Q: What does MS-PBEl give for C36H22Br3N10 in P-1 (remark: doubtful: the run may have ended in a false, metastable or unconverged electronic or spin state)?
A: The magnetization M is 0.00 μB/atom.

Q: What does PET-OMat-S (machine-learned potential) give for CaAgGe in P63/mmc?
A: The volume is 22.2 A^3/atom.